First-principles data

PBEsol predicts that the band of the O-H stretch of hydrogen-bonded OH bonded to Si (one mode per cell) at the reacting site before the step Zn-O-H* + Hf(NMe2)4 → Zn-O-Hf(NMe2)3* + HNMe2 (earlier: ZnMe2 binds at O-H and loses Me as CH4, then H2O replaces the grafted group's Me with OH, releasing CH4) on α-cristobalite SiO2(101) with 4.9 single silanols per nm² (1.6 nm² cell) has a mean length of the stretching bonds of 1.033 Å.